Simulation summary

At the PBEsol level, UCoP$_2$ (space group P4/nmm) shows a lattice parameter a of 3.647 Å, a crystallographic density D$_x$ of 9.871 g/cm³, a ⟨d$_{NN}$⟩ of 2.467 Å, a minimum first-shell distance around U of 2.796 Å and a maximum first-shell bond length around uranium of 3.008 Å. According to HSE06, TaWIr$_6$ (space group P-6m2) has a N(E) within ~0.2 eV of E$_F$ of 0.311 states/eV per atom.